Computed values

a cubic AgCu₄Nd(211) slab (F4̄3m) was studied in r2SCAN+rVV10, where its E_surf equals 1.69 J/m2.

Within r²SCAN, an orthorhombic HgNaAsO₄(111) slab (Cmcm) (remark: perhaps lowered by a distortion) is found to have an E_surf of 0.41 J/m2.

Within r²SCAN, the (103) surface of V4W3 (I4/mmm) is found to have an E_surf of 3.22 J/m2.

a triclinic Cd₈Cu₁₅LiSi₈Se₂₄S₈(010) slab (P1) was studied in r²SCAN, where its E_surf equals 0.50 J/m2.